When Sc4Hf3Zr (space group C2/m) is calculated with DFT (r2SCAN), the mean Sc Bader volume is 14.9 Å3, the mean Hf Bader volume is 32.5 Å3 and the mean Zr Bader volume is 28.5 Å3.
When BiPtTeO6 (space group P-31c) is calculated with DFT (r2SCAN), the mean Bi Bader volume is 18.9 Å3, the mean Pt Bader volume is 13.3 Å3, the mean Te Bader volume is 10.3 Å3 and the mean O Bader volume is 13.6 Å3.
We ran r2SCAN+rVV10 on gamma-InSe (space group R3m) and found that its mean In Bader volume is 24.6 Å3 and its mean Se Bader volume is 34.3 Å3.
When Na3Sc3CrO8 (space group R-3m) is calculated with r2SCAN+U, the mean Na Bader volume is 8.0 Å3, the mean Sc Bader volume is 8.4 Å3, the mean Cr Bader volume is 6.9 Å3 and the mean O Bader volume is 15.3 Å3.
When Ra2Y(BO3)2Cl (space group P2_1/m) is calculated with DFT (r2SCAN), the mean Ra Bader volume is 28.5 Å3, the mean Y Bader volume is 12.3 Å3, the mean B Bader volume is 1.7 Å3, the mean O Bader volume is 15.9 Å3 and the mean Cl Bader volume is 33.2 Å3.
We ran DFT (r2SCAN) on TiAl12 (space group Im-3) and found that its mean Ti Bader volume is 11.7 Å3 and its mean Al Bader volume is 17.3 Å3.
We ran DFT (r2SCAN) on NbPd9Ga2 (space group P4/mmm) and found that its mean Nb Bader volume is 12.4 Å3, its mean Pd Bader volume is 15.7 Å3 and its mean Ga Bader volume is 12.3 Å3.
We ran DFT (r2SCAN) on MgCuGa (space group Imma) and found that its mean Mg Bader volume is 6.3 Å3, its mean Cu Bader volume is 18.5 Å3 and its mean Ga Bader volume is 21.4 Å3.
When SrCu2AlS4 (space group I-42m) is calculated with DFT (r2SCAN), the mean Sr Bader volume is 17.8 Å3, the mean Cu Bader volume is 14.6 Å3, the mean Al Bader volume is 5.0 Å3 and the mean S Bader volume is 26.4 Å3.
We ran r2SCAN+U on ZnInVO4 (space group C2/m) and found that its mean Zn Bader volume is 11.3 Å3, its mean In Bader volume is 11.1 Å3, its mean V Bader volume is 8.0 Å3 and its mean O Bader volume is 12.8 Å3.
When YAlC (space group Cmcm) is calculated with r2SCAN+rVV10, the mean Y Bader volume is 14.4 Å3, the mean Al Bader volume is 14.8 Å3 and the mean C Bader volume is 19.5 Å3.
We ran r2SCAN+rVV10 on La6Sb2Se3S (space group C2/m) and found that its mean La Bader volume is 23.8 Å3, its mean Sb Bader volume is 41.4 Å3, its mean Se Bader volume is 34.0 Å3 and its mean S Bader volume is 30.5 Å3.